DFT results

Crystal; System; Method; Remark; Result
Si(111), with one H on each top Si atom; etch step (*Si)SiBr3 + Br2(g) → *SiBr + SiBr4(g) (Br2 breaking the last Si-Si back bond), 1.15 nm² cell; transition-state theory on rev-vdW-DF2//r2SCAN+rVV10; "r2SCAN+rVV10 missed its lab check on barriers; a lower path may exist"; "log10 of the reaction rate per free site (s⁻¹) from the gas at 1 Torr and 25 °C -14.8; log10 of the reaction rate per free site (s⁻¹) from the gas at 1 Torr and 250 °C -7.6; log10 of the reaction rate per free site (s⁻¹) from the gas at 1 Torr and 600 °C -3.6; log10 of the rate constant (s⁻¹) from the adsorbed state at 25 °C -9.5; log10 of the rate constant (s⁻¹) from the adsorbed state at 250 °C -0.2; log10 of the rate constant (s⁻¹) from the adsorbed state at 600 °C 4.8"
silanol-terminated SiO2(101) in the α-cristobalite structure, αOH = 4.9 OH/nm² (single silanols only); "reaction O-SiH3* + H2O2 → O-SiH2(OOH)* + H2 (co-reactant's ligand exchange; following O-H* + SiH3(NiPr2) → O-SiH3* + HNiPr2; the grafted Si is bonded to one O of the surface), 1.63 nm² supercell"; transition-state theory on RPBE//r2SCAN+rVV10; "r2SCAN+rVV10 missed its lab check on barriers; a lower path may exist"; "log10 of the reaction rate per free site in s⁻¹ from the gas at 1 Torr and 100 °C -14.6; log10 of the reaction rate per free site in s⁻¹ from the gas at 1 Torr and 200 °C -11.6; log10 of the reaction rate per free site in s⁻¹ from the gas at 1 Torr and 300 °C -9.7; log10 of the reaction rate per free site in s⁻¹ from the gas at 1 Torr and 400 °C -8.3; log10 of the rate constant in s⁻¹ from the adsorbed state at 100 °C -6.8; log10 of the rate constant in s⁻¹ from the adsorbed state at 200 °C -3.1"